Simulation summary

formula  space group  system  functional  remark  interatomic distance d_B–N from the defect B, averaged over 3 adjacent N atoms [angstrom]  net integrated spin magnetization [Bohr magnetons]
wurtzite AlN  P63mc  B on Al's site next to Hf on Al's site, charge -1, C1 symmetry  r2SCAN  the ground state's spin is unsure  1.660  0